With r2SCAN, we obtain for BeCdSi2O6 (C222) a formation energy from the elements of -2.62 eV/atom.

Calculations on NiAs-type IrSb with r2SCAN yield a formation energy from the elements of -0.23 eV/atom.